Formula  Functional  Remark  Formation energy [eV atom⁻¹]  observed
low-temperature argyrodite SnAg8Se6  rev-vdW-DF2  it relaxed far from the starting structure  -0.11  formation enthalpy -320.4 kJ/mol (298 K, EMF)